Calculated properties

Calculations on Sb-site Sn (Sn(Sb)) (site 3 of 3) in ordered AlAs0.625Sb0.375 (P1) (sublattice concentration 1/6) with r2SCAN-L (remark: doubtful: it includes the strain energy of another functional's geometry) yield a ΔE_sub of 1.32 eV.
Calculations on Cd-site In (In(Cd)) (site 1 of 6) in Cd6ZnS2Se5 (R3m) (sublattice concentration 1/24) with LDA (remark: doubtful: it includes the strain energy of another functional's geometry) yield a ΔE_sub of 0.57 eV.
With PET-MAD-S 1.6 (machine-learned potential), we obtain for Sn-site Sb (Sb(Sn)) (site 2 of 2) in TiPd12Sn3 (P4/mmm) (sublattice concentration 1/6) a ΔE_sub of 0.39 eV.
With HSE06, we obtain for Cu-site Hf (Hf(Cu)) in CuBC4N4 (P-43m) (sublattice concentration 1/4) (remark: doubtful: it includes the strain energy of another functional's geometry) a ΔE_sub of 1.10 eV.
With PBEsol, we obtain for Ti substituting for Sc (site 3 of 3) in ScInN2 (P1) (1 in 6) a ΔE_sub of 0.90 eV.
With r²SCAN, we obtain for Al-site Ti (Ti(Al)) in sodalite-type Ca4Al6O13 (sublattice concentration 1/12) a ΔE_sub of 1.70 eV.
Calculations on Se-site Bi (Bi(Se)) (next to 3 Zr) in HfZrS2Se2 (P2/m) (sublattice concentration 1/8) with r2SCAN+rVV10 (remark: doubtful) yield a ΔE_sub of 2.87 eV.
Calculations on Sn-site Ru (Ru(Sn)) in K2NiF4-type Ba2SnO4 (sublattice concentration 1/5) with MACE-MPA-0 (machine-learned potential) yield a ΔE_sub of 2.50 eV.
With HSE06, we obtain for P substituting for S (site 1 of 2) in a sheet of Pt3TeS4Se (1 in 16) (remark: doubtful: it includes the strain energy of another functional's geometry) a ΔE_sub of 1.18 eV.
With vdW-DF2, we obtain for Ge-site Fe (Fe(Ge)) in chalcopyrite ZnGeAs2 (sublattice concentration 1/8) (remark: doubtful: it includes the strain energy of another functional's geometry) a ΔE_sub of 0.82 eV.
Calculations on Sn-site Al (Al(Sn)) (site 1 of 3) in Bi2Sn3As6 (Cm) (sublattice concentration 1/9) with PBEsol yield a ΔE_sub of 0.00 eV.
Calculations on Bi-site Sb (Sb(Bi)) (site 2 of 2) in RbKSn2Bi2 (P3m1) (sublattice concentration 1/8) with PET-OMat-S+D3(BJ) (machine-learned potential) yield a ΔE_sub of -0.22 eV.
With r2SCAN+SOC, we obtain for Al-site Si (Si(Al)) (site 1 of 2) in ordered W1.5Mo1.5Al (Pmm2) (sublattice concentration 1/8) a ΔE_sub of -0.15 eV.
With HSE06, we obtain for Ir-site Hf (Hf(Ir)) in L12 NbIr3 (sublattice concentration 1/24) a ΔE_sub of 0.95 eV.
With r²SCAN, we obtain for Ru-site Sb (Sb(Ru)) in orthorhombic RuB2 (sublattice concentration 1/8) a ΔE_sub of 6.81 eV.
With vdW-DF-cx, we obtain for Ti-site In (In(Ti)) in TiMo2Si2C5 (R3m) (sublattice concentration 1/4) (remark: doubtful: it includes the strain energy of another functional's geometry) a ΔE_sub of 3.26 eV.